DFT results

| Compound | System | Method | Minimum O-Rh distance from the solute [Å] | net atomic charge of the O solute (Bader) [e] | Atomic volume of the O solute (Voronoi) [Å³] |
|---|---|---|---|---|---|
| O at the Σ3 (112)[1-10] symmetric tilt grain boundary in fcc Rh | most stable site, one solute atom per 0.71 nm² | r2SCAN meta-GGA | 2.01 | -0.91 | 10.9 |